Calculated properties

| formula | symmetry | system | theory | remark | result |
|---|---|---|---|---|---|
| titanium palladium silicide (TiPdSi2) | Pmn2_1 | - | r2SCAN-L | doubtful: it includes the strain energy of another functional's geometry | ΔEf -0.4 eV/atom |
| sodium gallium bromide (NaGaBr3) | C2/m | - | PET-OMat-S (machine-learned potential) | doubtful: it relaxed to a cell whose proportions differ from the given one's by over 8%; without LO-TO splitting | ω_max(Γ) 298 cm-1 |
| CdSbO2Cl | P2_1/m | - | PBEsol+D3(BJ) | - | hole effective mass (harmonic mean over directions) 1.115 m₀ |
| rubidium lanthanum lead fluoride (RbLaPbF6) | P3 | - | GGA-PBEsol | - | hole effective mass (harmonic mean over directions) 3.883 m₀; Voigt–Reuss–Hill shear modulus 23.84 GPa; E_VRH 62.62 GPa; C11 89.00 GPa; C12 44.94 GPa |
| Na3AgI3Br | Pm-3m | - | HSE06 hybrid DFT | - | atomic volume 31 Å^3/atom |
| intermetallic YScZnIn | F-43m | - | GGA-PBEsol | - | atomic volume 22 Å^3/atom |
| titanium zirconium germanide (TiZrGe) | Ima2 | - | MACE-MPA-0 (machine-learned potential) | - | atomic volume 18 Å^3/atom |
| intermetallic Cr2Pt3 | I4/mmm | cell parameters taken from V2Pt3 | DFT-LDA | doubtful | total magnetic moment per atom 0.0 μB per atom |
| In3P2As | P-3m1 | -0.5% uniaxial deformation along [0001] | r2SCAN+D3(BJ) | - | electronic DOS in a window of about ±0.2 eV centered on the Fermi energy 0.448 states/eV per atom |
| Pt2CdZnMg2O8 | Imm2 | - | GGA-PBEsol | doubtful | orientationally averaged electronic relative permittivity εr,∞ 5.377; n_avg (long-wavelength limit, mean over directions) 2.319 |
| scheelite-type MoCaO4 | I4_1/a | (110) plane strained biaxially by +1% | MACE-MPA-0 (machine-learned potential) | - | strain energy per atom 0.980 meV/atom; direction-averaged in-plane stress σip (positive for tension) 1.127 GPa |
| In4PAsSb2 | Pmm2 | - | GGA-PBEsol | - | Voigt–Reuss–Hill shear modulus 23.20 GPa; E_VRH 60.38 GPa; ν_VRH 0.301; empirical-model Hv 3.504 GPa; polycrystalline longitudinal elastic wave velocity vl 3.851 km s⁻¹; shear sound speed (polycrystalline) 2.054 km s⁻¹ |
| intermetallic Hf5Mg | P4/mmm | - | r2SCAN meta-GGA | - | lowest zone-centre optic mode frequency (negative when imaginary) 49.23 cm-1 |
| Nb6RhAu | Pm-3 | - | HSE06 hybrid DFT | - | ΔEf -0.2 eV/atom |
| potassium thallium telluride (KTlTe2) | I4/mcm | - | r2SCAN+D3(BJ) | - | atomic volume 34 Å^3/atom |
| molybdenum antimonide (Mo3Sb) | Pm-3n | - | HSE06 hybrid DFT | - | ΔEf 0.1 eV/atom |